diamond (C), complex formed by substitutional Mg and substitutional N, charge state +1, S = 1, approximately C_3v symmetry by DD-PBE0 on HSE06 geometries -> total carbon spin population 1.87 electrons, total magnesium spin population 0.13 electrons, total nitrogen spin population 0.00 electrons
4H-SiC [P6$_3$mc], Se on the C site, 4H, charge state +1, S = 1/2, hexagonal C site, approximately Cs symmetry by HSE06 -> total carbon spin population 0.28 electrons, total selenium spin population 0.02 electrons, total silicon spin population 0.70 electrons